Computed values

crystal; space group; system; theory; result
Co₂CuAl₃(110) surface; P4/mmm, No. 123; 6.0 Å slab; MACE-MPA-0 (machine-learned potential); γ_surf 1.69 J m-2
Hf₂ZrS₄Se₂; -; Zr-site Nb in a sheet, sublattice concentration 1/4; TM; "total spin moment per cell 1 μ_B; largest on-site spin moment 0.558 μ_B"